Relaxed structures from a DFT study of SiHCl2 adsorbed on Si-terminated C54-TiSi2(111) precovered with 10.3 CH3 per nm²

They can include metastable forms and reference structures, such as a clean host or a free molecule. Learned potentials proposed many of the starting structures, and made any amorphous part.

A slab (C14Cl2H43Si49Ti24), relaxed in rev-vdW-DF2 with the first 30 atoms held:
132
Lattice="11.8869 0 0 -3.2621 11.4608 0 0 0 25" pbc="T T F"
Si 0.07 2.651 6
Si 6.014 2.651 6
Si 2.945 6.471 6
Si 8.889 6.471 6
Si -0.123 10.292 6
Si 5.82 10.292 6
Si 3.042 1.896 6.934
Si 8.986 1.896 6.934
Si -0.026 5.716 6.934
Si 5.917 5.716 6.934
Si 2.849 9.536 6.934
Si 8.792 9.536 6.934
Ti 5.072 0.384 7.256
Ti 11.016 0.384 7.256
Ti 2.004 4.204 7.256
Ti 7.947 4.204 7.256
Ti -1.065 8.024 7.256
Ti 4.879 8.024 7.256
Ti -0.968 3.448 8.19
Ti 4.975 3.448 8.19
Ti 1.907 7.269 8.19
Ti 7.85 7.269 8.19
Ti -1.162 11.089 8.19
Ti 4.782 11.089 8.19
Si 1.062 1.936 8.512
Si 7.005 1.936 8.512
Si 3.937 5.757 8.512
Si 9.88 5.757 8.512
Si 0.868 9.577 8.512
Si 6.812 9.577 8.512
Si 4.029 1.219 9.41
Si 3.772 8.812 9.439
Si 9.946 1.223 9.482
Si 0.949 5.023 9.45
Si 6.933 5.008 9.483
Si -2.166 8.852 9.45
Si 2.937 3.416 9.685
Si 5.789 7.235 9.698
Si -0.161 7.253 9.706
Si 2.7 11.068 9.672
Si 8.664 11.118 9.74
Si 8.932 3.443 9.803
Si 6.006 2.753 10.535
Si -0.231 10.317 10.479
Si 5.687 10.332 10.528
Si 2.804 6.475 10.633
Si -0.017 2.612 10.734
Si 8.747 6.554 10.801
Ti 7.862 1.107 11.018
Ti -1.055 5.054 11.048
Ti 2.123 1.138 11.118
Ti 4.887 4.965 11.134
Ti 1.732 8.786 11.101
Ti 7.682 8.846 11.072
Ti 1.912 4.256 11.79
Ti 4.696 7.974 11.845
Ti -1.164 8.134 11.84
Ti 5.04 0.412 11.866
Ti 10.755 0.376 11.898
Si 3.976 2.713 12.1
Ti 8.079 4.129 12.079
Si 3.721 10.315 12.223
Si -2.351 10.41 12.307
Si 6.719 6.429 12.454
Si 0.639 6.32 12.731
Si 10.725 3.158 12.804
Si 0.041 10.243 12.938
Si 6.114 9.828 13.033
H 1.74 1.627 13.119
Si 6.241 2.552 13.096
Si 9.647 5.982 13.124
Si 8.938 1.741 13.255
C 2.415 2.512 13.29
Si 3.371 5.798 13.273
H 1.75 3.363 13.595
H 2.277 8.153 13.644
H 4.038 8.369 13.739
C 3.208 7.626 13.898
H -1.518 8.474 13.871
H 5.423 0.109 13.988
H 11.258 0.387 13.957
C 3.039 10.878 13.954
C -2.979 11.187 13.985
C 9.64 7.66 14.09
H 8.652 8.126 14.116
H 2.914 2.273 14.243
H 8.175 4.15 14.327
C 6.441 6.592 14.374
H 1.067 0.335 14.453
C -0.296 3.176 14.532
H 2.733 10.002 14.537
H 3.837 11.4 14.485
C 8.908 4.954 14.576
H 5.531 7.163 14.581
H 0.324 2.287 14.682
H 0.328 4.061 14.698
C 0.519 6.532 14.687
H 8.638 10.39 14.691
H 6.293 5.581 14.773
H 4.402 4.144 14.87
H 7.239 7.081 14.939
C 0.048 10.336 14.869
C 5.968 2.449 15.019
C 3.704 4.973 14.973
H 3.233 7.519 14.996
H 0.422 7.583 14.985
C 6.161 9.751 14.957
H 9.71 4.455 15.125
H -0.349 5.996 15.095
H -1.967 7.371 15.114
C 8.953 1.57 15.166
H 4.899 2.292 15.229
H 1.395 6.117 15.201
H 0.223 11.356 15.24
H 10.855 3.139 15.343
H 8.398 5.635 15.26
H 6.918 9.026 15.283
H 0.848 9.694 15.265
H -0.9 9.99 15.303
H 2.768 4.553 15.379
H 5.194 9.427 15.37
H 6.435 10.705 15.418
H 8.279 0.794 15.546
H 9.961 1.289 15.512
H 6.501 1.617 15.484
H 6.288 3.37 15.529
H 8.684 2.508 15.669
H 4.108 5.667 15.724
Cl 1.979 1.512 16.968
Cl -2.619 9.846 17.394
Si 0.123 0.489 17.485
H 0.213 0.664 18.992

A slab (C14Cl2H43Si49Ti24), relaxed in rev-vdW-DF2 with the first 30 atoms held:
132
Lattice="11.8869 0 0 -3.2621 11.4608 0 0 0 25" pbc="T T F"
Si 0.07 2.651 6
Si 6.014 2.651 6
Si 2.945 6.471 6
Si 8.889 6.471 6
Si -0.123 10.292 6
Si 5.82 10.292 6
Si 3.042 1.896 6.934
Si 8.986 1.896 6.934
Si -0.026 5.716 6.934
Si 5.917 5.716 6.934
Si 2.849 9.536 6.934
Si 8.792 9.536 6.934
Ti 5.072 0.384 7.256
Ti 11.016 0.384 7.256
Ti 2.004 4.204 7.256
Ti 7.947 4.204 7.256
Ti -1.065 8.024 7.256
Ti 4.879 8.024 7.256
Ti -0.968 3.448 8.19
Ti 4.975 3.448 8.19
Ti 1.907 7.269 8.19
Ti 7.85 7.269 8.19
Ti -1.162 11.089 8.19
Ti 4.782 11.089 8.19
Si 1.062 1.936 8.512
Si 7.005 1.936 8.512
Si 3.937 5.757 8.512
Si 9.88 5.757 8.512
Si 0.868 9.577 8.512
Si 6.812 9.577 8.512
Si 4.027 1.219 9.411
Si 0.949 5.025 9.448
Si 3.77 8.813 9.44
Si 9.945 1.222 9.48
Si 6.934 5.007 9.482
Si -2.167 8.852 9.452
Si 2.938 3.417 9.684
Si 5.788 7.236 9.697
Si -0.161 7.255 9.708
Si 2.698 11.07 9.674
Si 8.663 11.118 9.739
Si 8.931 3.443 9.803
Si 6.007 2.754 10.537
Si -0.231 10.316 10.481
Si 5.684 10.33 10.525
Si 2.804 6.479 10.63
Si -0.017 2.612 10.731
Si 8.749 6.556 10.814
Ti 7.862 1.107 11.019
Ti -1.054 5.052 11.045
Ti 2.123 1.138 11.121
Ti 4.886 4.965 11.126
Ti 1.732 8.788 11.107
Ti 7.68 8.846 11.072
Ti 1.913 4.257 11.786
Ti 4.695 7.978 11.844
Ti -1.158 8.142 11.842
Ti 5.036 0.41 11.87
Ti 10.747 0.375 11.895
Si 3.981 2.715 12.102
Ti 8.082 4.127 12.079
Si 3.721 10.322 12.233
Si -2.358 10.411 12.307
Si 6.719 6.43 12.441
Si 0.638 6.316 12.732
Si 10.723 3.152 12.797
Si 6.108 9.835 13.034
Si 0.022 10.268 12.959
H 1.739 1.637 13.117
Si 6.248 2.546 13.098
Si 9.672 5.975 13.127
Si 8.939 1.736 13.257
C 2.414 2.524 13.28
Si 3.381 5.802 13.262
H 1.749 3.374 13.588
H 2.277 8.153 13.634
H 4.038 8.372 13.742
H 11.246 0.389 13.948
C 3.208 7.626 13.891
H -1.508 8.473 13.875
H 5.41 0.107 13.995
C 3.025 10.873 13.965
C -2.99 11.191 13.979
C 9.656 7.655 14.095
H 8.662 8.111 14.12
H 2.907 2.291 14.244
H 8.187 4.146 14.324
C 6.449 6.59 14.361
H 1.046 0.348 14.452
C -0.294 3.175 14.518
H 2.71 9.993 14.538
H 3.818 11.39 14.508
C 8.917 4.954 14.575
H 5.54 7.161 14.572
H 0.32 2.283 14.676
H 0.335 4.057 14.682
C 0.531 6.53 14.688
H 8.624 10.402 14.691
H 4.409 4.134 14.84
H 6.301 5.579 14.761
H 7.25 7.077 14.922
C -0.008 10.387 14.901
C 5.985 2.452 15.022
C 3.727 4.977 14.953
H 3.225 7.511 14.988
H 0.44 7.584 14.982
C 6.156 9.742 14.962
H 9.717 4.458 15.13
H -0.332 5.995 15.108
H -1.946 7.356 15.115
C 8.971 1.564 15.173
H 4.916 2.296 15.236
H 1.406 6.112 15.199
H 0.129 11.425 15.245
H 10.867 3.155 15.337
H 8.401 5.634 15.254
H 6.906 9.006 15.278
H 0.806 9.782 15.324
H -0.954 10.019 15.322
H 2.791 4.578 15.378
H 5.187 9.419 15.374
H 6.429 10.694 15.427
H 9.985 1.292 15.498
H 6.521 1.623 15.49
H 6.304 3.377 15.526
H 8.3 0.788 15.557
H 8.706 2.503 15.678
H 4.153 5.664 15.698
H 2.61 1.976 16.197
Cl 0.372 0.678 17.317
Si 2.068 1.984 17.648
Cl 1.167 3.943 17.609

A slab (C14Cl2H43Si49Ti24), relaxed in rev-vdW-DF2 with the first 30 atoms held:
132
Lattice="11.8869 0 0 -3.2621 11.4608 0 0 0 25" pbc="T T F"
Si 0.07 2.651 6
Si 6.014 2.651 6
Si 2.945 6.471 6
Si 8.889 6.471 6
Si -0.123 10.292 6
Si 5.82 10.292 6
Si 3.042 1.896 6.934
Si 8.986 1.896 6.934
Si -0.026 5.716 6.934
Si 5.917 5.716 6.934
Si 2.849 9.536 6.934
Si 8.792 9.536 6.934
Ti 5.072 0.384 7.256
Ti 11.016 0.384 7.256
Ti 2.004 4.204 7.256
Ti 7.947 4.204 7.256
Ti -1.065 8.024 7.256
Ti 4.879 8.024 7.256
Ti -0.968 3.448 8.19
Ti 4.975 3.448 8.19
Ti 1.907 7.269 8.19
Ti 7.85 7.269 8.19
Ti -1.162 11.089 8.19
Ti 4.782 11.089 8.19
Si 1.062 1.936 8.512
Si 7.005 1.936 8.512
Si 3.937 5.757 8.512
Si 9.88 5.757 8.512
Si 0.868 9.577 8.512
Si 6.812 9.577 8.512
Si 4.028 1.218 9.412
Si 0.948 5.025 9.447
Si 3.772 8.812 9.441
Si 9.946 1.222 9.481
Si 6.934 5.005 9.484
Si -2.166 8.852 9.451
Si 2.94 3.415 9.684
Si 5.788 7.233 9.697
Si -0.16 7.252 9.705
Si 2.7 11.068 9.674
Si 8.662 11.115 9.737
Si 8.932 3.441 9.803
Si 6.002 2.748 10.536
Si -0.229 10.316 10.482
Si 5.684 10.33 10.527
Si 2.806 6.479 10.63
Si -0.018 2.611 10.729
Si 8.75 6.553 10.798
Ti 7.862 1.107 11.021
Ti -1.055 5.05 11.048
Ti 2.12 1.139 11.115
Ti 4.884 4.96 11.13
Ti 1.732 8.785 11.103
Ti 7.68 8.842 11.071
Ti 1.914 4.256 11.784
Ti 4.701 7.979 11.844
Ti -1.161 8.133 11.838
Ti 5.035 0.404 11.871
Ti 10.755 0.372 11.895
Si 3.976 2.708 12.12
Ti 8.087 4.125 12.079
Si 3.722 10.319 12.238
Si -2.351 10.405 12.304
Si 6.718 6.42 12.451
Si 0.643 6.319 12.727
Si 10.733 3.152 12.806
Si 6.116 9.834 13.036
Si 0.037 10.239 12.952
H 1.729 1.638 13.098
Si 6.253 2.538 13.089
Si 9.648 5.976 13.122
Si 8.952 1.729 13.257
C 2.41 2.519 13.272
Si 3.387 5.801 13.26
H 1.74 3.375 13.564
H 2.287 8.149 13.65
H 4.046 8.369 13.743
H 11.27 0.393 13.948
C 3.219 7.622 13.899
H -1.526 8.47 13.866
H 5.408 0.104 14.003
C 3.027 10.875 13.97
C -2.97 11.189 13.98
C 9.637 7.654 14.091
H 8.645 8.112 14.115
H 2.846 2.272 14.279
H 8.193 4.134 14.334
H 1.074 0.342 14.446
C 6.444 6.573 14.373
C -0.284 3.174 14.536
H 2.719 9.995 14.547
H 3.818 11.396 14.511
C 8.918 4.945 14.58
H 5.535 7.144 14.586
H 0.339 2.285 14.68
H 0.338 4.062 14.696
C 0.526 6.534 14.684
H 8.642 10.404 14.697
H 4.37 4.105 14.847
H 6.296 5.559 14.767
H 7.245 7.055 14.937
C 0.006 10.339 14.888
C 5.992 2.461 15.008
C 3.708 4.964 14.953
H 3.247 7.507 14.995
H 0.433 7.588 14.977
C 6.168 9.73 14.964
H 9.726 4.454 15.128
H -0.342 6.001 15.093
H -1.964 7.359 15.111
C 8.979 1.553 15.174
H 4.923 2.291 15.218
H 1.403 6.121 15.198
H 0.121 11.382 15.229
H 8.403 5.622 15.265
H 6.919 8.991 15.273
H 0.831 9.753 15.319
H -0.934 9.956 15.308
H 10.871 3.139 15.351
H 2.757 4.579 15.359
H 5.2 9.407 15.376
H 6.443 10.679 15.432
H 9.993 1.277 15.496
H 6.529 1.643 15.493
H 6.298 3.394 15.505
H 8.306 0.779 15.556
H 8.714 2.491 15.681
H 4.138 5.64 15.707
Si 2.378 1.922 16.861
Cl 0.67 0.727 17.379
H 2.032 3.199 17.608
Cl 3.956 1.155 18.061

A slab (C14Cl2H43Si49Ti24), relaxed in rev-vdW-DF2 with the first 30 atoms held:
132
Lattice="11.8869 0 0 -3.2621 11.4608 0 0 0 25" pbc="T T F"
Si 0.07 2.651 6
Si 6.014 2.651 6
Si 2.945 6.471 6
Si 8.889 6.471 6
Si -0.123 10.292 6
Si 5.82 10.292 6
Si 3.042 1.896 6.934
Si 8.986 1.896 6.934
Si -0.026 5.716 6.934
Si 5.917 5.716 6.934
Si 2.849 9.536 6.934
Si 8.792 9.536 6.934
Ti 5.072 0.384 7.256
Ti 11.016 0.384 7.256
Ti 2.004 4.204 7.256
Ti 7.947 4.204 7.256
Ti -1.065 8.024 7.256
Ti 4.879 8.024 7.256
Ti -0.968 3.448 8.19
Ti 4.975 3.448 8.19
Ti 1.907 7.269 8.19
Ti 7.85 7.269 8.19
Ti -1.162 11.089 8.19
Ti 4.782 11.089 8.19
Si 1.062 1.936 8.512
Si 7.005 1.936 8.512
Si 3.937 5.757 8.512
Si 9.88 5.757 8.512
Si 0.868 9.577 8.512
Si 6.812 9.577 8.512
Si 4.021 1.216 9.411
Si 0.934 5.03 9.441
Si -2.158 8.874 9.45
Si 9.952 1.238 9.477
Si 6.91 5.004 9.461
Si 3.77 8.817 9.454
Si 2.928 3.412 9.68
Si -0.15 7.27 9.72
Si 5.768 7.255 9.705
Si 2.706 11.078 9.677
Si 8.662 11.128 9.74
Si 8.924 3.451 9.791
Si 5.999 2.737 10.538
Si -0.209 10.306 10.492
Si 5.728 10.369 10.511
Si 2.802 6.47 10.596
Si -0.024 2.618 10.741
Si 8.797 6.589 10.744
Ti 7.883 1.127 11.02
Ti -1.062 5.053 11.049
Ti 2.12 1.128 11.129
Ti 4.857 4.946 11.101
Ti 7.708 8.867 11.074
Ti 1.762 8.763 11.178
Ti 1.891 4.257 11.776
Ti -1.171 8.155 11.846
Ti 5.041 0.406 11.871
Ti 10.764 0.419 11.904
Ti 4.742 7.922 11.975
Si 3.956 2.709 12.099
Ti 8.055 4.123 12.06
Si 6.772 6.427 12.204
Si 3.756 10.361 12.202
Si -2.359 10.436 12.347
Si 0.578 6.284 12.734
Si 10.717 3.201 12.828
Si 6.102 9.94 13.026
Si 0.021 10.286 12.976
Si 6.198 2.592 13.108
Si 9.614 5.978 13.096
H 1.734 1.632 13.15
Si 3.283 5.873 13.209
Si 8.938 1.782 13.265
C 2.395 2.529 13.307
H 2.064 8.267 13.336
H 1.719 3.374 13.597
H 3.817 8.504 13.642
C 2.991 7.733 13.663
H 5.397 0.127 13.945
H -1.524 8.451 13.897
C 3.031 10.912 13.922
H 11.25 0.412 13.987
C 6.261 6.834 14.025
C -2.994 11.205 14.034
C 9.623 7.643 14.096
H 8.637 8.118 14.122
H 7.972 4.201 14.239
H 5.374 7.482 14.173
H 2.924 2.318 14.251
H 1.055 0.352 14.5
C 8.695 5.013 14.504
H 6.016 5.879 14.504
H 2.732 10.044 14.524
H 3.803 11.456 14.47
C -0.34 3.257 14.581
H 7.04 7.339 14.6
H 0.366 4.083 14.707
C 0.474 6.532 14.683
H 8.604 10.413 14.737
H 0.18 2.315 14.798
H 2.862 7.742 14.798
H 4.503 4.438 14.872
C 3.687 5.162 14.941
C 0.019 10.374 14.919
C 5.91 2.501 15.028
H 0.395 7.591 14.961
C 6.12 9.836 14.951
H 8.127 5.741 15.091
H -0.393 6.01 15.11
H -1.999 7.321 15.114
C 8.907 1.639 15.183
H 4.826 2.462 15.216
H 9.428 4.536 15.164
H 1.357 6.132 15.196
H 2.814 4.619 15.341
H 6.884 9.134 15.311
H 5.155 9.481 15.34
H 0.849 9.768 15.317
H -0.916 9.986 15.349
H 0.165 11.403 15.284
H 10.784 3.366 15.361
H 6.334 10.801 15.417
H 9.914 1.38 15.538
H 6.339 1.611 15.499
H 8.227 0.874 15.575
H 6.309 3.383 15.553
H 8.625 2.589 15.656
H 3.968 5.929 15.676
Si 2.982 8.505 17.154
Cl 3.269 10.612 17.497
Cl 4.87 7.642 17.706
H 2.168 8.159 18.385

A slab (C14Cl2H43Si49Ti24), relaxed in rev-vdW-DF2 with the first 30 atoms held:
132
Lattice="11.8869 0 0 -3.2621 11.4608 0 0 0 25" pbc="T T F"
Si 0.07 2.651 6
Si 6.014 2.651 6
Si 2.945 6.471 6
Si 8.889 6.471 6
Si -0.123 10.292 6
Si 5.82 10.292 6
Si 3.042 1.896 6.934
Si 8.986 1.896 6.934
Si -0.026 5.716 6.934
Si 5.917 5.716 6.934
Si 2.849 9.536 6.934
Si 8.792 9.536 6.934
Ti 5.072 0.384 7.256
Ti 11.016 0.384 7.256
Ti 2.004 4.204 7.256
Ti 7.947 4.204 7.256
Ti -1.065 8.024 7.256
Ti 4.879 8.024 7.256
Ti -0.968 3.448 8.19
Ti 4.975 3.448 8.19
Ti 1.907 7.269 8.19
Ti 7.85 7.269 8.19
Ti -1.162 11.089 8.19
Ti 4.782 11.089 8.19
Si 1.062 1.936 8.512
Si 7.005 1.936 8.512
Si 3.937 5.757 8.512
Si 9.88 5.757 8.512
Si 0.868 9.577 8.512
Si 6.812 9.577 8.512
Si 3.99 1.209 9.441
Si 9.97 1.212 9.429
Si 3.795 8.834 9.429
Si -2.131 8.868 9.433
Si 0.92 5.031 9.455
Si 6.865 4.991 9.463
Si 2.884 3.444 9.664
Si 8.839 3.435 9.703
Si 5.793 7.242 9.701
Si -0.153 7.276 9.701
Si 2.735 11.09 9.677
Si 8.673 11.084 9.697
Si 8.773 6.495 10.528
Si -0.245 10.307 10.553
Si 5.782 10.362 10.574
Si -0.054 2.711 10.7
Si 5.942 2.659 10.724
Si 2.898 6.521 10.711
Ti 7.945 1.123 10.976
Ti 4.862 4.94 11.023
Ti 1.943 1.106 11.096
Ti -1.139 4.997 11.092
Ti 7.821 8.819 11.143
Ti 1.814 8.849 11.167
Ti 4.928 0.41 11.83
Ti 1.888 4.339 11.83
Ti -1.239 8.093 11.828
Ti 10.97 0.411 11.864
Ti 4.852 8.053 11.866
Ti 7.904 4.21 12.024
Si 3.808 10.302 12.006
Si 9.752 2.586 12.243
Si 3.858 2.759 12.182
Si 0.755 6.688 12.164
Si 6.625 6.442 12.401
Si -2.344 10.216 12.751
H 7.45 1.325 13.018
Si 8.966 6.38 13.043
Si 6.312 9.948 12.962
Si 0.269 10.02 12.978
C 7.09 0.279 13.265
Si 5.708 4.237 13.342
Si 1.422 2.257 13.353
H -0.568 3.982 13.422
H 0.887 4.918 13.399
Si 2.739 8.076 13.494
H 3.037 5.47 13.557
H 4.318 0.715 13.702
C 0.497 3.904 13.711
H 6.145 0.401 13.798
C 4.529 1.829 13.754
H -0.98 7.812 13.833
H 10.969 0.693 13.872
C 10.339 1.623 13.854
C -0.128 7.073 13.867
H 4.98 7.874 13.864
C 5.886 7.191 14.002
H 5.549 1.994 14.117
H 4.487 11.429 14.079
H 9.401 1.338 14.342
H -0.534 6.168 14.34
C 2.815 6.298 14.261
H 10.847 2.304 14.544
H 6.626 7.788 14.523
H 3.865 2.097 14.574
Si 8.168 3.9 14.638
H 0.546 7.565 14.582
H 5.495 6.447 14.693
C -2.587 10.383 14.668
H 0.518 4.018 14.803
H 8.576 8.133 14.784
H 1.928 6.058 14.865
C 8.832 7.074 14.859
C 6.079 10.147 14.891
H 8.256 10.207 14.914
C 0.349 10.277 14.891
H 3.653 6.308 14.966
H -2.345 11.376 15.046
H 3.911 4.162 15.113
C 1.774 2.018 15.243
C 5.004 4.235 15.154
C 2.957 8.86 15.242
H -1.995 9.65 15.226
H 5.04 9.936 15.154
H 1.339 10.642 15.176
H -0.372 11.043 15.171
H 3.077 9.947 15.298
H 6.342 11.135 15.286
H 8.066 6.555 15.444
H 9.776 6.978 15.404
H 6.682 9.409 15.435
H 7.392 4.838 15.497
H 0.122 9.38 15.484
H 2.413 1.193 15.564
H 2.216 2.957 15.615
H 5.402 3.37 15.698
H 3.849 8.392 15.688
H 0.801 1.914 15.751
Cl 7.581 2.123 15.783
Cl 9.984 4.224 15.85
H 5.271 5.112 15.753
H 2.113 8.58 15.891

A slab (C14H42Si48Ti24), relaxed in rev-vdW-DF2 with the first 30 atoms held:
128
Lattice="11.8869 0 0 -3.2621 11.4608 0 0 0 25" pbc="T T F"
Si 0.07 2.651 6
Si 6.014 2.651 6
Si 2.945 6.471 6
Si 8.889 6.471 6
Si -0.123 10.292 6
Si 5.82 10.292 6
Si 3.042 1.896 6.934
Si 8.986 1.896 6.934
Si -0.026 5.716 6.934
Si 5.917 5.716 6.934
Si 2.849 9.536 6.934
Si 8.792 9.536 6.934
Ti 5.072 0.384 7.256
Ti 11.016 0.384 7.256
Ti 2.004 4.204 7.256
Ti 7.947 4.204 7.256
Ti -1.065 8.024 7.256
Ti 4.879 8.024 7.256
Ti -0.968 3.448 8.19
Ti 4.975 3.448 8.19
Ti 1.907 7.269 8.19
Ti 7.85 7.269 8.19
Ti -1.162 11.089 8.19
Ti 4.782 11.089 8.19
Si 1.062 1.936 8.512
Si 7.005 1.936 8.512
Si 3.937 5.757 8.512
Si 9.88 5.757 8.512
Si 0.868 9.577 8.512
Si 6.812 9.577 8.512
Si 4.026 1.217 9.409
Si 3.769 8.813 9.44
Si 9.944 1.223 9.48
Si 0.949 5.026 9.45
Si 6.936 5.007 9.485
Si -2.168 8.853 9.454
Si 2.937 3.417 9.685
Si 5.791 7.234 9.697
Si -0.161 7.254 9.71
Si 2.698 11.069 9.672
Si 8.657 11.118 9.736
Si 8.936 3.443 9.807
Si 6.009 2.756 10.533
Si -0.234 10.313 10.475
Si 5.684 10.329 10.523
Si 2.804 6.478 10.635
Si -0.013 2.608 10.736
Si 8.754 6.557 10.81
Ti 7.862 1.106 11.017
Ti 2.126 1.133 11.127
Ti -1.048 5.048 11.054
Ti 4.889 4.965 11.135
Ti 1.73 8.789 11.105
Ti 7.681 8.845 11.077
Ti 1.913 4.257 11.789
Ti 4.699 7.978 11.835
Ti -1.154 8.149 11.839
Ti 5.037 0.409 11.867
Ti 10.745 0.372 11.899
Si 3.98 2.712 12.09
Ti 8.078 4.126 12.08
Si 3.721 10.315 12.23
Si -2.358 10.417 12.325
Si 6.718 6.43 12.449
Si 0.642 6.326 12.726
Si 10.733 3.151 12.807
Si 6.105 9.833 13.034
Si 0.025 10.269 12.956
H 1.749 1.625 13.131
Si 6.242 2.55 13.092
Si 9.665 5.974 13.12
Si 8.944 1.739 13.247
C 2.421 2.514 13.294
Si 3.383 5.79 13.265
H 1.758 3.367 13.597
H 2.291 8.135 13.673
H 4.05 8.36 13.732
C 3.228 7.612 13.909
H -1.53 8.476 13.868
H 5.416 0.099 13.995
H 11.24 0.366 13.976
C 3.032 10.867 13.966
C -2.993 11.175 14.019
C 9.643 7.651 14.095
H 8.645 8.096 14.119
H 2.947 2.285 14.235
H 8.185 4.147 14.332
C 6.446 6.569 14.375
H 1.048 0.332 14.482
C -0.286 3.175 14.549
H 2.722 9.984 14.538
H 3.828 11.384 14.505
C 8.918 4.952 14.579
H 5.533 7.133 14.586
H 0.329 2.28 14.692
H 0.341 4.06 14.704
C 0.529 6.546 14.689
H 8.623 10.373 14.718
H 6.305 5.552 14.764
H 4.372 4.105 14.871
H 7.243 7.055 14.943
C -0.004 10.396 14.908
C 5.985 2.442 15.024
C 3.706 4.961 14.974
H 3.277 7.503 15.006
H 0.423 7.602 14.975
C 6.144 9.717 14.969
H 9.721 4.455 15.128
H -0.332 6.005 15.104
H -1.954 7.355 15.114
C 8.969 1.559 15.17
H 4.918 2.271 15.234
H 1.414 6.15 15.2
H 0.106 11.439 15.249
H 8.409 5.635 15.261
H 6.903 8.988 15.28
H 0.831 9.821 15.332
H -0.936 9.994 15.329
H 10.86 3.153 15.355
H 2.753 4.586 15.384
H 5.177 9.376 15.37
H 6.396 10.671 15.44
H 9.983 1.274 15.483
H 6.529 1.616 15.486
H 6.292 3.369 15.531
H 8.295 0.785 15.551
H 8.712 2.499 15.678
H 4.142 5.645 15.716
